Calculations on an O atom (in a molecule with no bond to the surface; bonded to H and C; accepting an H bond from O, donating an H bond to O) of intact adsorbed 2,2,6,6-tetramethyl-3,5-heptanedione (enol) on SiO2(101) (α-cristobalite, single SiOH: 4.9 nm⁻²) (adsorbed at an areal density of 0.61/nm²) with r²SCAN on r²SCAN+rVV10 geometries yield a ground-state partial charge on O from Bader analysis of -1.24 e, a Bader atomic charge q(O) in the core-hole final state, hole charge counted of -0.74 e and a Bader electron gain ΔN of the adsorbate in response to core ionization (overestimates the transferred charge) of 0.07.
With DFT (r2SCAN), we obtain for Ga on Hf's site next to interstitial H in HfZrO4 (space group Pc) (polar orthorhombic phase, Hf and Zr in alternate (001) planes, charge -2) a q_Bader(O) for one atom 2.7 Å from the defect center of -1.33 e, a q_Bader(O) for one atom 3.0 Å from the defect center of -1.34 e, a q_Bader(O) for one atom 3.1 Å from the defect center of -1.35 e, an average Bader charge of 3 O atoms 3.3 Å from the defect center of -1.34 e, a q_Bader(O) for one atom 3.4 Å from the defect center of -1.33 e and a q_Bader(O) for one atom 3.5 Å from the defect center of -1.27 e.
Calculations on Al_Hf–v_O in baddeleyite-type hafnia (charge state +1, at the O site coordinated by 3 Hf at 2.04–2.14 Å) with DFT (r2SCAN) yield a q_Bader(O) for one atom 1.8 Å from the defect center of -1.40 e, a q_Bader(O) for one atom 2.0 Å from the defect center of -1.41 e, a q_Bader(O) for one atom 2.2 Å from the defect center of -1.35 e, a q_Bader(O) for one atom 2.4 Å from the defect center of -1.43 e, a q_Bader(O) for one atom 2.5 Å from the defect center of -1.43 e and a q_Bader(O) for one atom 3.1 Å from the defect center of -1.44 e.
With DFT (r2SCAN), we obtain for Ga_In–O_i in c-indium(III) oxide (charge state +2, at the In site coordinated by 6 O at 2.13–2.23 Å) a q_Bader(O) for one atom 1.0 Å from the defect center of -0.21 e, a q_Bader(O) for one atom 1.9 Å from the defect center of -0.65 e, a q_Bader(O) for one atom 2.0 Å from the defect center of -0.65 e, a q_Bader(O) for one atom 2.1 Å from the defect center of -1.28 e, a q_Bader(O) for one atom 2.3 Å from the defect center of -1.28 e and an average Bader charge of 2 O atoms 2.4 Å from the defect center of -1.29 e.
With DFT (r2SCAN), we obtain for v_In–v_O in IGZO (InGaZnO4) (space group P2/m) (row-ordered Ga/Zn, charge state -1, at the O site (1 Zn at 1.98 Å, 3 In at 2.15–2.17 Å) and the In site (6 O at 2.15–2.21 Å)) a q_Bader(O) for one atom 3.1 Å from the defect center of -1.26 e, an average Bader charge of 2 In atoms 3.4 Å from the defect center of 1.95 e, a q_Bader(O) for one atom 3.5 Å from the defect center of -1.25 e, a q_Bader(O) for one atom 3.6 Å from the defect center of -1.30 e, a q_Bader(O) for one atom 3.7 Å from the defect center of -1.30 e and an average Bader charge of 2 In atoms 4.1 Å from the defect center of 1.94 e.
Calculations on an extra O atom in amorphous Ta4N5 (in one cell, at the highest saddle of the easiest endless path, with nearby atoms Ta 1.99, Ta 2.04, Ta 2.18, Ta 2.34 Å away) with DFT (r2SCAN) (remark: a learned potential made the glass) yield a net Bader charge of the oxygen atom of -1.26 e, an approximate partial molar volume of oxygen (per atom) of 17.9 Å^3 and a maximum host-atom displacement d_max (found for nitrogen) of 1.59 Å.
With r²SCAN on r²SCAN+rVV10 geometries, we obtain for a surface O atom (bonded to H and 2 Al; donating an H bond to O; 2.5 Å below the adsorbate-free surface's top heavy atom) beside intact adsorbed WF6 on OH-terminated amorphous Al2O3 (7.2 OH nm⁻²) (adsorbed at an areal density of 0.90/nm²) (remark: one small patch, and a learned potential made the glass; the surface is metastable, as it has a lower form; a bond of the surface opens) a ground-state partial charge on O from Bader analysis of -1.56 e and a Bader atomic charge q(O) in the core-hole final state, hole charge counted of -0.91 e.
Calculations on H_i–H_i in magnesium oxide (MgO) (in the q = 0 charge state) with DFT (r2SCAN) yield an average Bader charge of 2 O atoms 4.0 Å from the defect center of -1.66 e.
Calculations on a surface O atom (bonded to H and Zn, and to Zr of the adsorbate; donating an H bond to O; 0.5 Å above the adsorbate-free surface's top heavy atom) beside the adsorbed product of the step O-H* + Zr(NMe2)4 → O-Zr(NMe2)3* + HNMe2 on hydroxylated wurtzite ZnO(0001), with 5.6 bridging OH per nm² (coverage 0.92 per nm²) with r²SCAN on r²SCAN+rVV10 geometries (remark: the slab has an unscreened polarization field; the product may have lower forms) yield a ground-state partial charge on O from Bader analysis of -1.37 e and a Bader atomic charge q(O) in the core-hole final state, hole charge counted of -0.85 e.
With DFT (r2SCAN), we obtain for interstitial O (O_i) diffusion in platinum dialuminide (PtAl2) (space group Fm-3m) (rate-limiting transition state for 3D diffusion, O with 3 Al and 1 Pt neighbors) an O Bader charge of -1.57 e and a volume of the O atom's Bader basin of 12.8 Å^3.